Computed values

compound; space group; method; remark; result
HfPdGe2; P4/mmm; SevenNet-0 (machine-learned potential); without LO-TO splitting; top zone-centre optical mode 176 1/cm
Nb6AlIn2C3; Cm; DFT (PBEsol); -; mean atomic volume 15.1 Å3/atom